First-principles data

Crystal; Space group; Case; Method; Result
intermetallic MgIrRhAl; F-43m, No. 216; +3% equibiaxial strain in (001); optB88-vdW; "electronic DOS in a window of about ±0.2 eV centered on the Fermi energy 0.296 states/eV per atom; average Fermi velocity 8.472 10⁵ m/s; strain-induced change in total energy 23.82 meV atom⁻¹; average in-plane normal stress (+ tensile, − compressive) 8.546 GPa"
intermetallic Ta5Mn4Ni; P4/mmm, No. 123; -; WC; electronic DOS in a window of about ±0.2 eV centered on the Fermi energy 0.622 states/eV per atom
intermetallic TaHfW4; C2/m, No. 12; in the unit cell of TaNbW4; WC; electronic DOS in a window of about ±0.2 eV centered on the Fermi energy 0.587 states/eV per atom
Re2Se3Te; P3m1, No. 156; -; rev-vdW-DF2; electronic DOS in a window of about ±0.2 eV centered on the Fermi energy 0.930 states/eV per atom
molybdenum tungsten iridium silicide (MoWIr4Si2); P4/mmm, No. 123; -; TM; electronic DOS in a window of about ±0.2 eV centered on the Fermi energy 0.395 states/eV per atom
intermetallic Ni5CuGa4; P4/mmm, No. 123; -; GAM; electronic DOS in a window of about ±0.2 eV centered on the Fermi energy 0.496 states/eV per atom
intermetallic NiCu7; I4/mmm, No. 139; -; r2SCAN; "electronic DOS in a window of about ±0.2 eV centered on the Fermi energy 0.369 states/eV per atom; G_VRH 62.10 GPa; Young's modulus E in the Hill approximation 166.2 GPa; C11 215.7 GPa; C12 144.7 GPa; C13 152.6 GPa"
BaAgInGa2; Imm2; -; SCAN; electronic DOS in a window of about ±0.2 eV centered on the Fermi energy 0.383 states/eV per atom